Relaxed structures from a DFT study of B at the coincidence interface of Cu(111) with Ta-terminated trigonal Ta2N(0001)

They can include metastable forms and reference structures, such as a clean host or a free molecule. Learned potentials proposed many of the starting structures, and made any amorphous part.

A slab (BCu91N18Ta36), relaxed in r2SCAN with the first 31 atoms held:
146
Lattice="8.849 2.1896 0 -6.3207 6.5687 0 0 0 35.14" pbc="T T F"
N -0.431 1.711 12.709
N 2.533 2.427 12.674
N 5.499 3.151 12.709
N -2.539 3.864 12.709
N 0.419 4.607 12.664
N 3.376 5.342 12.664
N -4.642 6.074 12.674
N -1.684 6.795 12.674
N 1.262 7.536 12.664
Ta 1.276 1.212 13.966
Ta 4.213 1.922 13.966
Ta 7.211 2.633 14.022
Ta -0.839 3.453 14.022
Ta 2.1 4.133 13.972
Ta 5.005 4.83 14.022
Ta -2.961 5.592 13.966
Ta 0.01 6.317 13.972
Ta 2.946 7.035 13.972
Cu 0.289 0.513 16.234
Cu 1.651 2.758 16.191
Cu 4.101 3.126 16.234
Cu 0.535 4.931 16.152
Cu -4.488 5.143 16.191
Cu -1.862 5.087 16.234
Cu 3.038 5.28 16.152
Cu -3.371 7.288 16.15
Cu 1.484 7.273 16.152
Cu -0.956 7.393 16.191
Cu -0.789 2.671 16.403
Cu 6.509 2.981 16.403
Cu 5.657 5.264 16.403
B 7.163 2.665 5.091
Ta 6.744 4.357 6.407
Ta -0.414 8.028 6.41
Ta 2.515 8.753 6.41
Ta 0.858 2.927 6.52
Ta 3.77 3.647 6.519
Ta -1.267 5.098 6.504
Ta 1.69 5.806 6.525
Ta 4.636 6.559 6.505
Ta -3.371 7.288 6.503
N -0.434 1.683 7.749
N 5.492 3.15 7.749
N 1.259 7.548 7.748
N 2.528 2.422 7.792
N -2.532 3.898 7.782
N 0.42 4.61 7.793
N 3.373 5.341 7.793
N -4.618 6.067 7.782
N -1.7 6.789 7.781
Ta 1.265 1.204 9.048
Ta 4.214 1.933 9.048
Ta 7.162 2.665 9.018
Ta -0.845 3.396 9.051
Ta 2.108 4.126 9.056
Ta 5.059 4.859 9.052
Ta -2.95 5.585 9.079
Ta -0.004 6.314 9.05
Ta 2.951 7.047 9.05
Ta 0.838 2.904 11.403
Ta 3.798 3.633 11.405
Ta 6.743 4.365 11.42
Ta -1.267 5.095 11.41
Ta 1.686 5.829 11.394
Ta 4.638 6.553 11.409
Ta -3.372 7.291 11.401
Ta -0.421 8.023 11.4
Ta 2.53 8.754 11.401
Cu 2.962 2.171 18.297
Cu 7.943 2.168 18.34
Cu -0.801 4.318 18.34
Cu 1.741 4.352 18.256
Cu 4.237 4.428 18.34
Cu 0.381 6.518 18.256
Cu -4.634 6.57 18.298
Cu -2.119 6.551 18.298
Cu 2.936 6.612 18.257
Cu 0.467 2.126 18.39
Cu 5.411 2.166 18.389
Cu -3.347 4.431 18.391
Cu 6.743 4.368 18.468
Cu 1.685 5.823 20.333
Cu -0.831 1.435 20.442
Cu 1.703 1.438 20.414
Cu 4.199 1.432 20.413
Cu -2.105 3.65 20.442
Cu 0.438 3.634 20.393
Cu 2.953 3.631 20.373
Cu 5.464 3.629 20.441
Cu -3.375 5.842 20.415
Cu -0.847 5.821 20.374
Cu 4.204 5.839 20.393
Cu 0.413 7.997 20.393
Cu 2.949 8.018 20.374
Cu 0.42 5.093 22.441
Cu 2.941 5.087 22.44
Cu 1.686 7.271 22.44
Cu 0.425 0.702 22.475
Cu -0.841 2.901 22.479
Cu 1.684 2.898 22.462
Cu 4.202 2.895 22.475
Cu 6.74 2.891 22.478
Cu -4.64 5.088 22.462
Cu -2.109 5.097 22.476
Cu 5.471 5.09 22.479
Cu -3.374 7.278 22.487
Cu -0.847 7.276 22.463
Cu 0.417 2.167 24.534
Cu 2.941 2.171 24.539
Cu 5.47 2.169 24.535
Cu 8.002 2.163 24.528
Cu -3.376 4.36 24.534
Cu -0.845 4.362 24.527
Cu 1.678 4.36 24.518
Cu 4.203 4.36 24.528
Cu 6.736 4.358 24.536
Cu -4.64 6.545 24.54
Cu 0.417 6.548 24.518
Cu 2.944 6.546 24.518
Cu -2.11 6.551 24.539
Cu -0.851 1.429 26.588
Cu 1.677 1.431 26.595
Cu 4.205 1.433 26.595
Cu -2.112 3.623 26.588
Cu 0.414 3.622 26.585
Cu 2.938 3.623 26.588
Cu 5.467 3.624 26.588
Cu -3.377 5.811 26.595
Cu -0.848 5.813 26.588
Cu 1.677 5.812 26.581
Cu 4.204 5.812 26.586
Cu 0.414 8.001 26.586
Cu 2.942 7.998 26.588
Cu 0.412 0.699 28.633
Cu -0.851 2.889 28.63
Cu 1.676 2.889 28.632
Cu 4.205 2.891 28.633
Cu 6.733 2.89 28.629
Cu -4.643 5.078 28.633
Cu -2.113 5.08 28.633
Cu 0.415 5.079 28.628
Cu 2.941 5.08 28.629
Cu 5.47 5.081 28.63
Cu -3.379 7.269 28.637
Cu -0.849 7.27 28.631
Cu 1.678 7.268 28.629

A slab (BCu91N18Ta36), relaxed in r2SCAN with the first 31 atoms held:
146
Lattice="8.849 2.1896 0 -6.3207 6.5687 0 0 0 35.14" pbc="T T F"
N -0.431 1.711 12.709
N 2.533 2.427 12.674
N 5.499 3.151 12.709
N -2.539 3.864 12.709
N 0.419 4.607 12.664
N 3.376 5.342 12.664
N -4.642 6.074 12.674
N -1.684 6.795 12.674
N 1.262 7.536 12.664
Ta 1.276 1.212 13.966
Ta 4.213 1.922 13.966
Ta 7.211 2.633 14.022
Ta -0.839 3.453 14.022
Ta 2.1 4.133 13.972
Ta 5.005 4.83 14.022
Ta -2.961 5.592 13.966
Ta 0.01 6.317 13.972
Ta 2.946 7.035 13.972
Cu 0.289 0.513 16.234
Cu 1.651 2.758 16.191
Cu 4.101 3.126 16.234
Cu 0.535 4.931 16.152
Cu -4.488 5.143 16.191
Cu -1.862 5.087 16.234
Cu 3.038 5.28 16.152
Cu -3.371 7.288 16.15
Cu 1.484 7.273 16.152
Cu -0.956 7.393 16.191
Cu -0.789 2.671 16.403
Cu 6.509 2.981 16.403
Cu 5.657 5.264 16.403
B -4.638 6.068 5.079
Ta -4.216 4.382 6.427
Ta -6.309 6.559 6.427
Ta -3.383 7.28 6.424
Ta 0.842 2.9 6.495
Ta 3.787 3.643 6.52
Ta 6.745 4.375 6.515
Ta -1.274 5.1 6.494
Ta 1.689 5.835 6.501
Ta -0.42 8.013 6.52
N -0.418 1.709 7.794
N 2.515 2.433 7.792
N 5.479 3.155 7.776
N -2.513 3.887 7.794
N 0.42 4.611 7.765
N 3.358 5.341 7.793
N -4.635 6.073 7.827
N -1.678 6.789 7.791
N 1.262 7.52 7.793
Ta 4.212 1.934 9.025
Ta 7.166 2.666 9.03
Ta 5.056 4.861 9.03
Ta 1.262 1.217 9.056
Ta -0.837 3.401 9.062
Ta 2.101 4.129 9.061
Ta -2.94 5.583 9.056
Ta 0.001 6.308 9.06
Ta 2.942 7.04 9.059
Ta 0.839 2.904 11.407
Ta 3.797 3.634 11.395
Ta 6.742 4.368 11.415
Ta -1.27 5.096 11.408
Ta 1.685 5.827 11.398
Ta 4.64 6.555 11.4
Ta -3.371 7.288 11.392
Ta -0.422 8.023 11.393
Ta 2.53 8.753 11.4
Cu 2.962 2.172 18.297
Cu 7.943 2.169 18.34
Cu -0.8 4.319 18.34
Cu 1.741 4.354 18.256
Cu 4.237 4.43 18.34
Cu 0.382 6.519 18.256
Cu -4.634 6.572 18.298
Cu -2.118 6.553 18.298
Cu 2.936 6.614 18.257
Cu 0.467 2.127 18.39
Cu 5.412 2.168 18.389
Cu -3.346 4.433 18.39
Cu 6.744 4.37 18.468
Cu 1.686 5.826 20.333
Cu -0.83 1.438 20.441
Cu 1.704 1.441 20.413
Cu 4.2 1.435 20.413
Cu 0.439 3.637 20.393
Cu 2.954 3.634 20.373
Cu 5.464 3.632 20.44
Cu -2.104 3.653 20.441
Cu -3.374 5.845 20.414
Cu -0.846 5.824 20.374
Cu 4.205 5.842 20.393
Cu 0.414 8.001 20.392
Cu 2.95 8.021 20.374
Cu 0.422 5.097 22.441
Cu 2.942 5.091 22.44
Cu 1.687 7.276 22.44
Cu 0.426 0.706 22.474
Cu -0.84 2.905 22.478
Cu 1.685 2.903 22.462
Cu 4.204 2.899 22.475
Cu 6.741 2.896 22.478
Cu -4.638 5.092 22.462
Cu -2.107 5.101 22.475
Cu 5.472 5.094 22.478
Cu -3.373 7.282 22.487
Cu -0.845 7.28 22.463
Cu 0.418 2.172 24.534
Cu 2.943 2.175 24.539
Cu 5.472 2.174 24.535
Cu 8.004 2.168 24.528
Cu -3.374 4.365 24.534
Cu -0.843 4.367 24.527
Cu 1.68 4.365 24.518
Cu 4.205 4.365 24.528
Cu 6.738 4.363 24.536
Cu -4.638 6.55 24.539
Cu -2.109 6.556 24.539
Cu 0.419 6.554 24.518
Cu 2.945 6.551 24.518
Cu -0.849 1.435 26.588
Cu 1.678 1.436 26.594
Cu 4.207 1.439 26.595
Cu -2.111 3.629 26.588
Cu 0.416 3.628 26.585
Cu 2.94 3.629 26.588
Cu 5.469 3.63 26.588
Cu -3.376 5.817 26.595
Cu -0.846 5.819 26.588
Cu 1.679 5.818 26.581
Cu 4.206 5.818 26.586
Cu 0.415 8.006 26.586
Cu 2.944 8.004 26.588
Cu 0.414 0.705 28.633
Cu -0.849 2.895 28.63
Cu 1.678 2.896 28.632
Cu 4.207 2.897 28.633
Cu 6.735 2.896 28.63
Cu -4.641 5.084 28.633
Cu -2.111 5.086 28.633
Cu 0.417 5.085 28.629
Cu 2.943 5.086 28.629
Cu 5.472 5.087 28.63
Cu -3.377 7.275 28.637
Cu -0.847 7.276 28.632
Cu 1.68 7.274 28.629

A slab (BCu91N18Ta36), relaxed in r2SCAN with the first 31 atoms held:
146
Lattice="8.849 2.1896 0 -6.3207 6.5687 0 0 0 35.14" pbc="T T F"
N -0.431 1.711 12.709
N 2.533 2.427 12.674
N 5.499 3.151 12.709
N -2.539 3.864 12.709
N 0.419 4.607 12.664
N 3.376 5.342 12.664
N -4.642 6.074 12.674
N -1.684 6.795 12.674
N 1.262 7.536 12.664
Ta 1.276 1.212 13.966
Ta 4.213 1.922 13.966
Ta 7.211 2.633 14.022
Ta -0.839 3.453 14.022
Ta 2.1 4.133 13.972
Ta 5.005 4.83 14.022
Ta -2.961 5.592 13.966
Ta 0.01 6.317 13.972
Ta 2.946 7.035 13.972
Cu 0.289 0.513 16.234
Cu 1.651 2.758 16.191
Cu 4.101 3.126 16.234
Cu 0.535 4.931 16.152
Cu -4.488 5.143 16.191
Cu -1.862 5.087 16.234
Cu 3.038 5.28 16.152
Cu -3.371 7.288 16.15
Cu 1.484 7.273 16.152
Cu -0.956 7.393 16.191
Cu -0.789 2.671 16.403
Cu 6.509 2.981 16.403
Cu 5.657 5.264 16.403
Ta 0.84 2.911 6.503
Ta 3.793 3.641 6.503
Ta 6.741 4.371 6.499
Ta -1.266 5.099 6.503
Ta 1.685 5.831 6.508
Ta 4.635 6.559 6.503
Ta -3.372 7.29 6.502
Ta -0.422 8.021 6.503
Ta 2.526 8.751 6.503
N -0.425 1.694 7.779
N 2.528 2.423 7.778
N 5.479 3.155 7.779
N -2.528 3.88 7.779
N 0.419 4.61 7.78
N 3.374 5.342 7.78
N -4.636 6.072 7.778
N -1.687 6.802 7.778
N 1.262 7.535 7.78
Ta 1.264 1.207 9.039
Ta 4.214 1.936 9.039
Ta 7.162 2.666 9.043
Ta -0.843 3.395 9.043
Ta 2.108 4.126 9.041
Ta 5.057 4.856 9.043
Ta -2.951 5.585 9.039
Ta -0.001 6.314 9.041
Ta 2.949 7.046 9.041
Ta 0.838 2.905 11.396
Ta 3.797 3.634 11.397
Ta 6.742 4.367 11.417
Ta -1.27 5.096 11.397
Ta 1.685 5.827 11.387
Ta 4.64 6.555 11.397
Ta -3.371 7.287 11.389
Ta -0.422 8.022 11.396
Ta 2.53 8.752 11.396
Cu 2.961 2.172 18.296
Cu 7.943 2.166 18.335
Cu -0.802 4.315 18.341
Cu 1.74 4.35 18.255
Cu 4.235 4.428 18.342
Cu 0.38 6.516 18.252
Cu -4.633 6.57 18.296
Cu -2.121 6.551 18.296
Cu 2.937 6.611 18.256
Cu 0.467 2.123 18.387
Cu 5.409 2.167 18.388
Cu -3.349 4.431 18.393
Cu 6.741 4.367 18.469
Cu 1.685 5.819 20.326
Cu -0.83 1.432 20.436
Cu 1.704 1.44 20.412
Cu 4.196 1.435 20.411
Cu -2.107 3.647 20.444
Cu 0.438 3.626 20.394
Cu 2.95 3.632 20.378
Cu 5.461 3.631 20.443
Cu -3.375 5.844 20.417
Cu -0.849 5.819 20.368
Cu 4.204 5.838 20.4
Cu 0.412 7.997 20.382
Cu 2.954 8.018 20.367
Cu 0.42 5.08 22.425
Cu 2.937 5.086 22.447
Cu -0.849 7.276 22.445
Cu 1.692 7.268 22.415
Cu 0.433 0.702 22.464
Cu -0.843 2.888 22.48
Cu 1.688 2.893 22.478
Cu 4.197 2.899 22.479
Cu 6.739 2.889 22.467
Cu -4.636 5.088 22.468
Cu -2.109 5.095 22.474
Cu 5.47 5.087 22.491
Cu -3.373 7.282 22.491
Cu 0.421 2.158 24.546
Cu 5.461 2.172 24.517
Cu 8.018 2.167 24.491
Cu -0.85 4.341 24.517
Cu 1.673 4.348 24.529
Cu 6.729 4.346 24.548
Cu -3.376 4.358 24.546
Cu 4.192 4.361 24.541
Cu -4.634 6.545 24.54
Cu 0.425 6.531 24.456
Cu 2.94 6.548 24.521
Cu -2.111 6.553 24.534
Cu 2.96 2.159 24.58
Cu -0.841 5.793 26.527
Cu 0.451 8.002 26.468
Cu -0.877 1.42 26.599
Cu 1.687 1.433 26.608
Cu -2.128 3.635 26.606
Cu 0.395 3.606 26.599
Cu 2.935 3.603 26.615
Cu 5.442 3.625 26.6
Cu -3.381 5.826 26.599
Cu 1.678 5.798 26.577
Cu 4.193 5.814 26.598
Cu 2.952 8.008 26.589
Cu 4.281 1.392 26.72
B -0.233 7.002 28.093
Cu 0.344 0.698 28.634
Cu 6.598 2.708 28.612
Cu -0.91 2.867 28.631
Cu 1.607 2.906 28.65
Cu -4.637 5.076 28.638
Cu 2.931 5.077 28.644
Cu 5.464 5.071 28.634
Cu -2.104 5.173 28.639
Cu 2.819 0.722 28.697
Cu 4.11 2.921 28.711
Cu 0.383 5.091 28.666
Cu 1.719 7.249 28.663
Cu -1.275 7.409 29.631

A slab (BCu90N18Ta36), relaxed in r2SCAN with the first 31 atoms held:
145
Lattice="8.849 2.1896 0 -6.3207 6.5687 0 0 0 35.14" pbc="T T F"
N -0.431 1.711 12.709
N 2.533 2.427 12.674
N 5.499 3.151 12.709
N -2.539 3.864 12.709
N 0.419 4.607 12.664
N 3.376 5.342 12.664
N -4.642 6.074 12.674
N -1.684 6.795 12.674
N 1.262 7.536 12.664
Ta 1.276 1.212 13.966
Ta 4.213 1.922 13.966
Ta 7.211 2.633 14.022
Ta -0.839 3.453 14.022
Ta 2.1 4.133 13.972
Ta 5.005 4.83 14.022
Ta -2.961 5.592 13.966
Ta 0.01 6.317 13.972
Ta 2.946 7.035 13.972
Cu 0.289 0.513 16.234
Cu 1.651 2.758 16.191
Cu 4.101 3.126 16.234
Cu 0.535 4.931 16.152
Cu -4.488 5.143 16.191
Cu -1.862 5.087 16.234
Cu 3.038 5.28 16.152
Cu -3.371 7.288 16.15
Cu 1.484 7.273 16.152
Cu -0.956 7.393 16.191
Cu -0.789 2.671 16.403
Cu 6.509 2.981 16.403
Cu 5.657 5.264 16.403
B 4.213 1.937 5.092
Ta 3.795 3.628 6.411
Ta -3.364 7.298 6.41
Ta -0.434 8.023 6.412
Ta -2.09 2.198 6.514
Ta 0.815 2.917 6.52
Ta -1.26 5.074 6.518
Ta 1.685 5.831 6.511
Ta 4.633 6.559 6.505
Ta 2.526 8.749 6.504
N 2.541 2.419 7.747
N 5.469 3.145 7.749
N -1.691 6.816 7.747
N -0.426 1.693 7.793
N -2.528 3.88 7.792
N 0.418 4.61 7.794
N 3.369 5.36 7.783
N -4.65 6.059 7.782
N 1.281 7.53 7.784
Ta 1.263 1.204 9.047
Ta 4.213 1.936 9.015
Ta 2.109 4.129 9.05
Ta -2.954 5.586 9.047
Ta 7.163 2.663 9.051
Ta -0.844 3.395 9.058
Ta 5.054 4.858 9.051
Ta 0.001 6.315 9.05
Ta 2.948 7.047 9.081
Ta 0.84 2.904 11.403
Ta 3.797 3.632 11.401
Ta 6.741 4.367 11.424
Ta -1.27 5.097 11.405
Ta 1.684 5.825 11.4
Ta 4.643 6.554 11.409
Ta -3.371 7.288 11.393
Ta -0.423 8.023 11.4
Ta 2.529 8.757 11.41
Cu 2.959 2.167 18.294
Cu 7.94 2.163 18.337
Cu -0.803 4.313 18.339
Cu 1.739 4.348 18.254
Cu 4.234 4.426 18.337
Cu -2.121 6.548 18.295
Cu 0.378 6.514 18.253
Cu -4.637 6.566 18.296
Cu 2.933 6.608 18.255
Cu 0.464 2.121 18.388
Cu 5.407 2.164 18.387
Cu -3.349 4.429 18.389
Cu 6.74 4.364 18.466
Cu 1.679 5.816 20.328
Cu -0.837 1.427 20.437
Cu 1.698 1.429 20.41
Cu 4.192 1.425 20.409
Cu -2.109 3.643 20.438
Cu 0.434 3.626 20.388
Cu 2.948 3.624 20.368
Cu 5.457 3.623 20.437
Cu -3.38 5.836 20.41
Cu -0.852 5.815 20.368
Cu 4.2 5.833 20.389
Cu 0.406 7.99 20.386
Cu 2.943 8.011 20.369
Cu 0.413 5.083 22.432
Cu 2.935 5.08 22.43
Cu 1.677 7.263 22.43
Cu 0.419 0.691 22.469
Cu -0.847 2.891 22.472
Cu 1.678 2.888 22.455
Cu 4.193 2.887 22.469
Cu 6.731 2.882 22.472
Cu -4.645 5.082 22.455
Cu -2.115 5.09 22.47
Cu 5.464 5.082 22.472
Cu -3.382 7.27 22.487
Cu -0.857 7.267 22.456
Cu 0.414 2.15 24.523
Cu 7.992 2.149 24.517
Cu 2.932 2.156 24.54
Cu 5.455 2.154 24.523
Cu 1.672 4.346 24.502
Cu 4.192 4.35 24.517
Cu 6.728 4.346 24.524
Cu -3.384 4.356 24.524
Cu -0.851 4.35 24.516
Cu -4.646 6.534 24.541
Cu -2.121 6.54 24.54
Cu 0.405 6.535 24.502
Cu 2.934 6.537 24.503
Cu -0.858 1.419 26.567
Cu 1.688 1.406 26.62
Cu 4.175 1.409 26.62
Cu -2.126 3.611 26.567
Cu 0.405 3.604 26.561
Cu 2.929 3.602 26.576
Cu 5.459 3.607 26.568
Cu -3.387 5.822 26.62
Cu -0.866 5.803 26.576
Cu 1.667 5.798 26.555
Cu 4.198 5.803 26.562
Cu 0.399 7.988 26.561
Cu 2.939 7.99 26.577
Cu 0.376 0.685 28.59
Cu -0.857 2.869 28.614
Cu 1.655 2.9 28.587
Cu 4.206 2.901 28.59
Cu 6.713 2.877 28.613
Cu -4.668 5.045 28.588
Cu -2.11 5.045 28.589
Cu 0.402 5.072 28.611
Cu 2.926 5.062 28.612
Cu 5.463 5.075 28.614
Cu -0.835 7.255 28.587
Cu 1.673 7.255 28.612

A slab (BCu91N18Ta36), relaxed in r2SCAN with the first 31 atoms held:
146
Lattice="8.849 2.1896 0 -6.3207 6.5687 0 0 0 35.14" pbc="T T F"
N -0.431 1.711 12.709
N 2.533 2.427 12.674
N 5.499 3.151 12.709
N -2.539 3.864 12.709
N 0.419 4.607 12.664
N 3.376 5.342 12.664
N -4.642 6.074 12.674
N -1.684 6.795 12.674
N 1.262 7.536 12.664
Ta 1.276 1.212 13.966
Ta 4.213 1.922 13.966
Ta 7.211 2.633 14.022
Ta -0.839 3.453 14.022
Ta 2.1 4.133 13.972
Ta 5.005 4.83 14.022
Ta -2.961 5.592 13.966
Ta 0.01 6.317 13.972
Ta 2.946 7.035 13.972
Cu 0.289 0.513 16.234
Cu 1.651 2.758 16.191
Cu 4.101 3.126 16.234
Cu 0.535 4.931 16.152
Cu -4.488 5.143 16.191
Cu -1.862 5.087 16.234
Cu 3.038 5.28 16.152
Cu -3.371 7.288 16.15
Cu 1.484 7.273 16.152
Cu -0.956 7.393 16.191
Cu -0.789 2.671 16.403
Cu 6.509 2.981 16.403
Cu 5.657 5.264 16.403
Ta 0.841 2.912 6.503
Ta 3.793 3.642 6.503
Ta 6.741 4.371 6.499
Ta -1.265 5.099 6.503
Ta 1.685 5.831 6.508
Ta 4.635 6.56 6.503
Ta -3.372 7.291 6.503
Ta -0.421 8.022 6.503
Ta 2.526 8.752 6.503
N -0.424 1.694 7.779
N 2.528 2.423 7.779
N 5.48 3.155 7.78
N -2.527 3.881 7.779
N 0.419 4.611 7.78
N 3.374 5.342 7.78
N -4.635 6.073 7.779
N -1.686 6.803 7.779
N 1.263 7.535 7.78
Ta 1.264 1.207 9.039
Ta 4.214 1.937 9.039
Ta 7.163 2.666 9.043
Ta -0.843 3.395 9.043
Ta 2.108 4.126 9.042
Ta 5.057 4.857 9.043
Ta -2.95 5.586 9.039
Ta -0.001 6.314 9.041
Ta 2.949 7.046 9.042
Ta 0.838 2.905 11.396
Ta 3.797 3.634 11.398
Ta 6.742 4.368 11.417
Ta -1.27 5.096 11.397
Ta 1.685 5.827 11.388
Ta 4.641 6.555 11.396
Ta -3.371 7.287 11.389
Ta -0.422 8.022 11.396
Ta 2.53 8.752 11.397
Cu 2.96 2.172 18.294
Cu 7.942 2.169 18.34
Cu -0.803 4.318 18.339
Cu 1.74 4.352 18.252
Cu 4.236 4.43 18.34
Cu 0.378 6.519 18.252
Cu -4.634 6.571 18.297
Cu -2.121 6.554 18.296
Cu 2.937 6.614 18.256
Cu 0.466 2.124 18.389
Cu 5.408 2.169 18.391
Cu -3.347 4.433 18.393
Cu 6.742 4.37 18.471
Cu 1.684 5.825 20.322
Cu -0.83 1.436 20.445
Cu 1.703 1.437 20.412
Cu 4.192 1.438 20.414
Cu 0.436 3.631 20.387
Cu 2.951 3.633 20.367
Cu 5.462 3.634 20.444
Cu -2.106 3.652 20.448
Cu -3.373 5.846 20.419
Cu -0.851 5.825 20.367
Cu 4.206 5.842 20.395
Cu 0.411 8.001 20.387
Cu 2.952 8.021 20.372
Cu 0.417 5.091 22.417
Cu 2.941 5.089 22.427
Cu -0.858 7.285 22.448
Cu 1.688 7.274 22.423
Cu 0.429 0.699 22.479
Cu -0.841 2.9 22.484
Cu 1.684 2.892 22.452
Cu 4.194 2.904 22.477
Cu 6.738 2.894 22.477
Cu -4.632 5.092 22.466
Cu -2.105 5.103 22.485
Cu 5.471 5.093 22.491
Cu -3.38 7.278 22.505
Cu 0.42 2.16 24.535
Cu 5.46 2.183 24.527
Cu 8.007 2.161 24.521
Cu 1.679 4.342 24.479
Cu -3.365 4.368 24.548
Cu -0.838 4.364 24.535
Cu 4.2 4.371 24.54
Cu 6.74 4.359 24.548
Cu 0.403 6.55 24.457
Cu 2.955 6.551 24.498
Cu 2.938 2.171 24.553
Cu -4.655 6.533 24.581
Cu -2.114 6.56 24.555
Cu 1.665 5.781 26.458
Cu 0.4 8.008 26.532
Cu -0.833 1.429 26.591
Cu 1.678 1.425 26.609
Cu 4.207 1.461 26.613
Cu -2.1 3.638 26.601
Cu 0.421 3.61 26.586
Cu 5.489 3.635 26.606
Cu 2.947 3.654 26.6
Cu -3.39 5.827 26.624
Cu -0.853 5.826 26.591
Cu 4.222 5.836 26.598
Cu 2.874 7.957 26.71
B 1.142 6.854 28.09
Cu 6.804 2.849 28.639
Cu -0.858 2.888 28.636
Cu 1.711 2.951 28.635
Cu 4.214 2.959 28.636
Cu 5.464 5.097 28.635
Cu 2.846 5.294 28.609
Cu 0.491 0.797 28.692
Cu 2.993 0.755 28.658
Cu -2.113 5.094 28.651
Cu 0.374 5.05 28.669
Cu -4.576 5.151 28.714
Cu -0.816 7.296 28.674
Cu 1.993 7.58 29.63

A slab (BCu91N18Ta36), relaxed in r2SCAN with the first 31 atoms held:
146
Lattice="8.849 2.1896 0 -6.3207 6.5687 0 0 0 35.14" pbc="T T F"
N -0.431 1.711 12.709
N 2.533 2.427 12.674
N 5.499 3.151 12.709
N -2.539 3.864 12.709
N 0.419 4.607 12.664
N 3.376 5.342 12.664
N -4.642 6.074 12.674
N -1.684 6.795 12.674
N 1.262 7.536 12.664
Ta 1.276 1.212 13.966
Ta 4.213 1.922 13.966
Ta 7.211 2.633 14.022
Ta -0.839 3.453 14.022
Ta 2.1 4.133 13.972
Ta 5.005 4.83 14.022
Ta -2.961 5.592 13.966
Ta 0.01 6.317 13.972
Ta 2.946 7.035 13.972
Cu 0.289 0.513 16.234
Cu 1.651 2.758 16.191
Cu 4.101 3.126 16.234
Cu 0.535 4.931 16.152
Cu -4.488 5.143 16.191
Cu -1.862 5.087 16.234
Cu 3.038 5.28 16.152
Cu -3.371 7.288 16.15
Cu 1.484 7.273 16.152
Cu -0.956 7.393 16.191
Cu -0.789 2.671 16.403
Cu 6.509 2.981 16.403
Cu 5.657 5.264 16.403
Ta 0.841 2.912 6.503
Ta 3.793 3.642 6.503
Ta 6.741 4.371 6.499
Ta -1.265 5.099 6.503
Ta 1.685 5.831 6.508
Ta 4.635 6.56 6.503
Ta -3.372 7.291 6.503
Ta -0.421 8.022 6.503
Ta 2.526 8.752 6.503
N -0.424 1.694 7.779
N 2.528 2.423 7.778
N 5.479 3.155 7.78
N -2.528 3.881 7.779
N 0.419 4.611 7.78
N 3.374 5.343 7.78
N -4.636 6.073 7.779
N -1.686 6.803 7.779
N 1.263 7.535 7.78
Ta 1.264 1.207 9.039
Ta 4.214 1.937 9.039
Ta 7.163 2.666 9.043
Ta -0.842 3.395 9.043
Ta 2.108 4.126 9.042
Ta 5.057 4.857 9.043
Ta -2.95 5.586 9.039
Ta -0.001 6.314 9.041
Ta 2.949 7.046 9.042
Ta 0.839 2.905 11.396
Ta 3.797 3.634 11.398
Ta 6.742 4.367 11.417
Ta -1.27 5.096 11.397
Ta 1.686 5.827 11.388
Ta 4.64 6.555 11.397
Ta -3.371 7.287 11.389
Ta -0.422 8.023 11.396
Ta 2.53 8.752 11.396
Cu 2.958 2.175 18.296
Cu 7.943 2.171 18.338
Cu -0.802 4.319 18.339
Cu 1.739 4.355 18.254
Cu 4.234 4.432 18.341
Cu 0.378 6.52 18.252
Cu -4.635 6.573 18.3
Cu -2.122 6.553 18.296
Cu 2.935 6.616 18.256
Cu 0.467 2.128 18.39
Cu 5.407 2.169 18.385
Cu -3.349 4.434 18.393
Cu 6.742 4.371 18.468
Cu 1.681 5.828 20.328
Cu -0.829 1.442 20.441
Cu 1.703 1.446 20.419
Cu 4.194 1.438 20.406
Cu 0.438 3.637 20.393
Cu 2.945 3.64 20.375
Cu 5.46 3.635 20.435
Cu -2.105 3.654 20.444
Cu -3.378 5.848 20.42
Cu -0.851 5.822 20.368
Cu 4.202 5.847 20.396
Cu 0.41 8.003 20.382
Cu 2.949 8.024 20.376
Cu 0.418 5.092 22.432
Cu 2.931 5.1 22.442
Cu -0.852 7.277 22.439
Cu 1.684 7.278 22.428
Cu 0.431 0.711 22.479
Cu -0.839 2.902 22.483
Cu 1.676 2.904 22.48
Cu 4.189 2.908 22.46
Cu 6.74 2.898 22.462
Cu -4.642 5.096 22.474
Cu -2.111 5.1 22.48
Cu 5.467 5.096 22.476
Cu -3.373 7.287 22.494
Cu 5.453 2.174 24.475
Cu 8.011 2.174 24.511
Cu -3.374 4.365 24.545
Cu -0.846 4.361 24.528
Cu 1.671 4.367 24.531
Cu 4.189 4.378 24.517
Cu 6.739 4.361 24.528
Cu 0.415 6.537 24.482
Cu -2.106 6.557 24.546
Cu 2.939 6.562 24.53
Cu 0.399 2.16 24.575
Cu 2.934 2.184 24.553
Cu -4.631 6.558 24.553
Cu 5.448 3.636 26.528
Cu 0.398 7.977 26.471
Cu 1.661 1.452 26.622
Cu 4.195 1.451 26.595
Cu -2.097 3.628 26.591
Cu 0.412 3.623 26.6
Cu 2.935 3.656 26.603
Cu -3.368 5.829 26.607
Cu -0.843 5.807 26.588
Cu 1.683 5.848 26.592
Cu 4.223 5.828 26.604
Cu 2.957 8.027 26.601
Cu -0.923 1.393 26.71
B 6.19 2.501 28.094
Cu 5.546 5.03 28.636
Cu -4.647 5.096 28.637
Cu -2.119 5.082 28.638
Cu 0.448 5.146 28.631
Cu 2.949 5.152 28.632
Cu 1.589 7.481 28.613
Cu 0.484 0.772 28.712
Cu 1.725 2.948 28.651
Cu 4.229 2.921 28.672
Cu -0.771 2.989 28.689
Cu -3.377 7.285 28.654
Cu -0.887 7.253 28.667
Cu 7.062 3.196 29.636
